[r²SCAN] MgZn3Se4 (#215), P replacing Zn, alloy with ordered site occupancies: net atomic charge of P from Bader analysis, defect charge state +3 = 0.56 e, net atomic charge of P from Bader analysis, defect charge state +2 = 0.49 e, net atomic charge of P from Bader analysis, defect charge state +1 = 0.49 e, net atomic charge of P from Bader analysis, defect charge state 0 = 0.30 e, net atomic charge of P from Bader analysis, defect charge state -1 = 0.04 e